Calculated properties

## Cl_O defect in a-In-Ga-Zn-O with a cation ratio of In:Ga:Zn = 1:3:2, at an O site originally bonded to Ga at 1.79 Å, Zn at 1.94 Å, Zn at 2.10 Å, In at 2.41 Å
hybrid DFT (HSE06) results
remark: a learned potential made the glass; not checked against measurements; one site in one model; the ion has left its site, so it's more like an interstitial near a neutral vacancy
trap depth Ec − Et (1+/1−): 0.27 eV

## surface reaction (CH3)3CNH2* → CH3C(CH3)CH3* + NH2* on the N termination of ε-phase TaN(10-11)
rev-vdW-DF2 results
remark: this method missed its lab check; further bonds break past the saddle
transition-state energy relative to the adsorbed reactant: 1.18 eV
TS energy vs. gas-phase reactant: -0.78 eV

## 3C-CSi [F-43m], point defect Sb_C, charge +1, no free-carrier scattering
PBEsol (partly with r²SCAN force constants) + T-matrix and Boltzmann transport results
remark: the same calculation in r2SCAN missed its lab check on dopants that give free carriers; the defect's scattering is probably a little low; may not be converged in the phonon mesh; rough, as it's largely extrapolated to long waves
lattice thermal conductivity (LTC) with 1 × 10^21 defects/cm^3 at T = 300 K: 51.9 W/mK

## corundum (Al2O3), point defect Mg_Al, in its lowest form at each charge
hybrid DFT (HSE06) results
remark: the supercell may bias an open shell's anisotropy; not checked against measurements
biaxial strain coefficient of the formation energy ((001) plane, tensile strain positive) in charge state +1, Fermi energy at the valence-band maximum: -114 meV/%
rate of change of the formation energy with uniaxial-stress tensile strain along [100], q = +1, Fermi energy at the valence band edge, lowest value over orientations: -50 meV/%
max. dE_f/dε over orientations (uniaxial stress ∥ [100], tensile ε > 0, q = +1, EF = E_VBM): -21 meV/%

## O-covered Mo(110) (0.50 ML, threefold sites, 2×1), C atom (bonded to H and 2 N; C-N 1.33 Å) of intact adsorbed 1,2,4-triazole, coverage 0.89 per nm²
r²SCAN on r²SCAN+rVV10 geometries results
C Bader charge (ground state): 1.15 e
atoms-in-molecules (AIM) charge on C with the core vacancy present and its charge counted: -0.24 e
Bader electron gain ΔN of the adsorbate in response to core ionization (overestimates the transferred charge): 0.78

## rutile (O2Ti), point defect Au_Ti, with the pure elements as reservoirs
r²SCAN with HSE06 band edges results
remark: not checked against measurements
defect formation energy with EF halfway between the VBM and CBM: 10.98 eV
stable charge state q at midgap EF: -1 e

## hexagonal Ti5Si3 (titanium silicide) [P6_3/mcm], cobalt diffusing by the vacancy mechanism, on Ti's site, paired with a vacancy of Ti
PBEsol on r²SCAN geometries results
remark: not checked against measurements
vacancy–solute binding energy, positive for attraction: 0.07 eV

## t-KNbO3, 180° domain wall, (100) wall plane, at -1% biaxial strain across the polar axis
DFT (r2SCAN) results
remark: the same calculation in r2SCAN+rVV10 missed its lab check
δDW (2ξ of tanh profile): 2.0 angstrom

## CHCO* fragmentation step giving CH* + CO* on an Ru(0001) slab
harmonic transition-state theory on optB88-vdW//rev-vdW-DF2 results
remark: the same calculation in rev-vdW-DF2 missed its lab check on barriers
log10 kf(200 °C) in s⁻¹: 10.2
log10 kf(300 °C) in s⁻¹: 10.8
log10 kf(400 °C) in s⁻¹: 11.3
300 °C reverse rate constant per site at unit coverages, log10(k/s⁻¹): 1.1

## surface reaction SiH2I* → SiHI* + H* on the Si-terminated IrSi(011) surface (axes b < a < c)
RPBE//rev-vdW-DF2 results
remark: not checked against measurements
reaction energy for separately adsorbed reactants and products: -0.22 eV

## Al on Hf's site in a stack of monoclinic HfO2(010) between W(110) electrodes, 10.5 Å from the electrode's outer plane at interface 1, in the monoclinic HfO2, at a site bonded to 7 O, 9.4×10¹³ per cm²
hybrid DFT (HSE06) results
remark: one site in one model; a hybrid's energy for a metal is a doubtful reference; not checked against measurements
E_form at the electrode's EF, chemical potentials from fcc Al and hcp Hf: 2.30 eV

## oxygen diffusion in the Rh lattice
rev-vdW-DF2 results
remark: the same calculation in r2SCAN missed its lab check
Q (formation + migration): 1.42 eV

## α-quartz O2Si [P3_221], point defect C_Si
DD-RSH-CAM results
remark: the carriers may be the host's own; a charge may not be stable; the host's gap may be too wide
trap level Et − Ev (2+/1+): 2.54 eV
trap depth Ec − Et (2+/1+): 8.38 eV

## F substituting for one Al atom at a depth of 4.0 Å in Al-terminated Al3Ti(110)
RPBE on rescaled rev-vdW-DF2 geometries results
remark: the same calculation in rev-vdW-DF2 missed its lab check on pure metals
F-for-Al substitutional energy with μ(F) = E(HF, gas) − ½E(H2, gas) and μ(Al) = E(solid Al) per atom: 1.94 eV

## the aqueous cleavage of the Si-O bond of Si(OH)3-OSiH3 (a cluster model of SiO2) by HF with H3O⁺, 3 further explicit waters, etchant at 1 mol/L, its parts already together, an alternative to the lowest path found, associative path
r²SCAN-D4/SMD//B3LYP-D4 results
remark: this method missed its lab check
Gibbs free energy barrier at 25 °C (largest rise from the reactants or any preceding minimum): 58.7 kJ/mol

## cubic Al-Li compound Al3Li [Pm-3m], randomly placed Al atoms on Li sites, 5.8 per 100 lattice sites, or 23% of the Li sites, atoms at rest, averaged over directions
LDA + Kubo-Greenwood on PBEsol geometries results
remark: not checked against measurements
electrical resistivity in the T → 0 limit: 8.2 micro-ohm cm
ratio of residual resistivity ρ0 to defect content: 1.4 μΩ cm per % of sites

## SrF2(111) surface, reaction Sr* + pyridine(g) → Sr(py)* (py = pyridine) at a top Sr atom (originally bonded to 7 F), 1.29 nm² cell
ωB97M-V//r²SCAN+rVV10 results
remark: not checked against measurements
ΔE_uptake of the ligand: -0.61 eV

## amorphous In-Ga-Zn oxide (In:Ga:Zn = 1:1:4), In atom (bonded to 6 O at 2.12 to 2.57 Å), defect-free, quenched sample 4
r²SCAN with semicore states results
remark: such values missed their lab check, which had only other elements; a learned potential made the glass
¹¹⁵In quadrupolar coupling constant C_Q: 262 MHz

## pair of neutral Co and Xe atoms in vacuum, lowest electronic state found
scalar-relativistic r²SCAN results
energy of the second-lowest electron configuration found relative to the lowest at r = 0.35 Å: 0.06 eV
energy of the second-lowest electron configuration found relative to the lowest at r = 0.45 Å: 0.30 eV
energy of the second-lowest electron configuration found relative to the lowest at r = 0.5 Å: 0.35 eV
energy of the second-lowest electron configuration found relative to the lowest at r = 0.6 Å: 0.98 eV
energy of the second-lowest electron configuration found relative to the lowest at r = 1.2 Å: 0.30 eV
energy of the second-lowest electron configuration found relative to the lowest at r = 1.3 Å: 0.23 eV

## Ru2Si [Pnma]
DFT (r2SCAN) results
remark: not checked against measurements
(ρ₀λ)_a, constant mean free path: 15.7 ×10⁻¹⁶ Ω m²
ρλ along the b axis at constant λ: 9.18 ×10⁻¹⁶ Ω m²
ρ₀λ product along c (constant mean free path approximation): 14.4 ×10⁻¹⁶ Ω m²
orientation-averaged ρ₀λ figure of merit in the constant-mean-free-path approximation: 12.4 ×10⁻¹⁶ Ω m²

## CNb2Sn MAX phase
DFT (r2SCAN) results
remark: not checked against measurements
G/A (ballistic) across (0001): 0.462 ×10¹⁵ S/m²
G/A (ballistic) across (10-10): 0.721 ×10¹⁵ S/m²
G/A (ballistic) across (11-20): 0.709 ×10¹⁵ S/m²
G/A (ballistic) across (10-11): 0.714 ×10¹⁵ S/m²
orientation-averaged ballistic conductance per unit area: 0.650 ×10¹⁵ S/m²

## one N atom replacing one O atom in amorphous In-Zn oxide (In:Zn atomic ratio 1:1)
HISS results
remark: a learned potential made the glass; not checked against measurements, and a related check on crystals missed; a single hole may be bound too weakly
standard deviation over sites of the effective correlation energy U: 0.72 eV

## MoF4 on Si-terminated h-MoSi2(10-11)
detailed balance with unit sticking on r²SCAN+rVV10//rev-vdW-DF2 results
remark: the same calculation in rev-vdW-DF2 missed its lab check on binding energies; the surface itself rearranges
log10(k_des/s⁻¹) at 200 °C: -9.6
log10(k_des/s⁻¹) at 300 °C: -4.5
log10(k_des/s⁻¹) at 400 °C: -1.0

## 3-layer stack of H-MoTe2 in AbA BcB AbA stacking, sites lettered from the bottom, anions in capitals
r²SCAN+rVV10 results
distance between neighboring atomic planes at the interface of layers 1 and 2 from the bottom: 3.568 angstrom
distance between neighboring atomic planes at the interface of layers 2 and 3 from the bottom: 3.568 angstrom